DFT results

the reaction CCHCH(C)O* → CCHCHO* + C* on Ir(111) was studied in rev-vdW-DF2 (remark: this method missed its lab check), where its intrinsic activation energy of the surface step, from the adsorbed reactant equals 0.55 eV.
Within RPBE//rev-vdW-DF2, decomposition of adsorbed W(OH)Cl4 to adsorbed WCl4 and adsorbed OH on the W(110) surface is found to have an intrinsic activation energy of the surface step, from the adsorbed reactant of 0.15 eV.